First-principles data

## clean (0001)-oriented α-Al2O3 surface, surface Al atom (bonded to 3 O, and to N of the adsorbate; 0.3 Å above the adsorbate-free surface's top heavy atom) beside intact adsorbed N2H4, adsorption density 0.73 nm⁻²
HSE06 ΔSCF on r²SCAN+rVV10 geometries results
remark: its calibration, in a metal, may not carry over
core-level Al 2p3/2 binding energy (from the vacuum level of the adsorbate-free surface, calibrated to one measured line): 78.24 eV

## clean RuAl(110), surface Al atom (bonded to 6 Ru and 4 Al, and to Pt of the adsorbate; 0.2 Å below the adsorbate-free surface's top heavy atom; one of 2 alike) beside intact adsorbed Pt(MeCp)Me3, adsorption density 1.00 nm⁻²
RPBE ΔSCF on r²SCAN+rVV10 geometries results
remark: its lab check passed, but had no case like this; partly dissociated, with a bond stretched by over 18%; its calibration, in a metal, may not carry over; at best metastable, as a reacted form is lower
core-level Al 2p3/2 binding energy (from the Fermi level, calibrated to one measured line): 71.89 eV

## β-Si3N4(0001) with 6.0 F and 6.0 NH per nm², Al atom (in C2H6Al; bonded to 2 C, and to F of the surface) of reacted AlMe3 (split into C2H6AlF (with F from the slab, with no bond to the surface) and CH3 (on Si)), adsorption density 0.67 nm⁻²
r²SCAN ΔSCF on r²SCAN+rVV10 geometries results
remark: its lab check passed, but had no case like this; its calibration, in a metal, may not carry over; other products may be lower
core-level Al 2p3/2 binding energy (from the vacuum level of the adsorbate-free surface, calibrated to one measured line): 79.76 eV

## clean (001)-oriented monoclinic HfO2 surface, Al atom (in C2H6Al; bonded to 2 C, and to 2 O of the surface) of reacted AlMe3 (split into C2H6Al (on Hf and O) and CH3 (on Hf)), adsorption density 0.95 nm⁻²
r²SCAN ΔSCF on r²SCAN+rVV10 geometries results
remark: its lab check passed, but had no case like this; the surface is metastable, as it has a lower form; its calibration, in a metal, may not carry over; other products may be lower
core-level Al 2p3/2 binding energy (from the vacuum level of the adsorbate-free surface, calibrated to one measured line): 78.83 eV

## bare Rh(111), Al atom (bonded to 2 Cl and C, and to 3 Rh of the surface) of intact adsorbed AlMeCl2, coverage 1.01 per nm²
PBEsol ΔSCF on r²SCAN+rVV10 geometries results
remark: its lab check passed, but had no case like this; its calibration, in a metal, may not carry over
core-level Al 2p3/2 binding energy (from the Fermi level, calibrated to one measured line): 73.29 eV

## bare NiAl(110), Al atom (bonded to 3 Cl, and to Ni of the surface) of intact adsorbed AlCl3, coverage 1.08 per nm²
RPBE ΔSCF on r²SCAN+rVV10 geometries results
remark: its lab check passed, but had no case like this; its calibration, in a metal, may not carry over
core-level Al 2p3/2 binding energy (from the Fermi level, calibrated to one measured line): 73.88 eV

## Si(100)-(2×1):H with H–Si–Si–H dimers, Al atom (bonded to H and 3 Cl) of intact adsorbed AlCl3, adsorption density 0.85 nm⁻²
PBEsol ΔSCF on r²SCAN+rVV10 geometries results
remark: its lab check passed, but had no case like this; its calibration, in a metal, may not carry over
core-level Al 2p3/2 binding energy (from the vacuum level of the adsorbate-free surface, calibrated to one measured line): 79.57 eV

## Al(111) (clean surface), surface Al atom (bonded to 6 Al, and to Cl of the adsorbate; 0.3 Å above the adsorbate-free surface's top heavy atom) beside the adsorbed product of the step MoOCl4 → MoOCl3* + Cl*, adsorption density 0.91 nm⁻²
RPBE ΔSCF on r²SCAN+rVV10 geometries results
remark: its lab check passed, but had no case like this; the product may have lower forms
core-level Al 2p3/2 binding energy (from the Fermi level, calibrated to one measured line): 73.01 eV
core-level Al 2p3/2 binding-energy shift (relative to the substrate's own line): 0.37 eV

## gaseous triisobutylaluminium (Al(iBu)3), Al atom (bonded to 3 C), gas phase, single molecule
r²SCAN ΔSCF on r²SCAN+rVV10 geometries results
remark: its lab check passed, but lacked some of these elements; its calibration, in a metal, may not carry over
core-level Al 2p3/2 binding energy (from the vacuum level, calibrated to one measured line): 78.68 eV

## bare Cu(111), Al atom (bonded to 3 Br, and to 3 Cu of the surface) of intact adsorbed AlBr3, coverage 1.14 per nm²
r²SCAN ΔSCF on r²SCAN+rVV10 geometries results
remark: its lab check passed, but had no case like this; its calibration, in a metal, may not carry over
core-level Al 2p3/2 binding energy (from the Fermi level, calibrated to one measured line): 73.96 eV

## gaseous fluorodimethylaluminium (AlMe2F), Al atom (bonded to F and 2 C), gas phase, single molecule
RPBE ΔSCF on r²SCAN+rVV10 geometries results
remark: its lab check passed, but lacked some of these elements; its calibration, in a metal, may not carry over
core-level Al 2p3/2 binding energy (from the vacuum level, calibrated to one measured line): 80.37 eV

## AlN(10-10) with coadsorbed NH2 and H, one on each first-layer Al and N atom, respectively, surface Al atom (bonded to 4 N; 2.7 Å below the surface's top heavy atom; one of 6 alike)
HSE06 ΔSCF on r²SCAN+rVV10 geometries results
remark: its lab check passed, but had no case like this; its calibration, in a metal, may not carry over
core-level Al 2p3/2 binding energy (from the vacuum level, calibrated to one measured line): 77.51 eV

## α-cristobalite SiO2(101) with 4.9 single silanols per nm², Al atom (in AlClH2N; bonded to N and Cl, and to 2 O of the surface) of the adsorbed product of the step O-AlCl2* + NH3 → O-AlCl(NH2)* + HCl (earlier: AlCl3 monomer binds at O-H and loses Cl as HCl), coverage 0.61 per nm²
PBEsol ΔSCF on r²SCAN+rVV10 geometries results
remark: its lab check passed, but had no case like this; its calibration, in a metal, may not carry over; the product may have lower forms
core-level Al 2p3/2 binding energy (from the vacuum level of the adsorbate-free surface, calibrated to one measured line): 80.38 eV

## gaseous trihydrido(trimethylamine)aluminium (AlH3(NMe3)), Al atom (bonded to 3 H and N), isolated molecule
PBEsol ΔSCF on r²SCAN+rVV10 geometries results
remark: its lab check passed, but lacked some of these elements; its calibration, in a metal, may not carry over
core-level Al 2p3/2 binding energy (from the vacuum level, calibrated to one measured line): 78.43 eV

## Mo(110), with half a layer of O in threefold hollows (2×1), Al atom (in CH3AlCl; bonded to C and Cl, and to 2 O of the surface) of reacted AlMe2Cl (split into CH3AlCl (on Mo and O) and CH3 (on Mo)), coverage 0.89 per nm²
PBEsol ΔSCF on r²SCAN+rVV10 geometries results
remark: its lab check passed, but had no case like this; its calibration, in a metal, may not carry over; other products may be lower
core-level Al 2p3/2 binding energy (from the Fermi level, calibrated to one measured line): 74.14 eV

## TiN(111), with a full layer of O in the places of the next N, and H on one O in three, Al atom (bonded to 2 C and Cl, and to O of the surface) of intact adsorbed AlMe2Cl, coverage 1.08 per nm²
PBEsol ΔSCF on r²SCAN+rVV10 geometries results
remark: its lab check passed, but had no case like this; an idealized termination; its calibration, in a metal, may not carry over
core-level Al 2p3/2 binding energy (from the Fermi level, calibrated to one measured line): 73.43 eV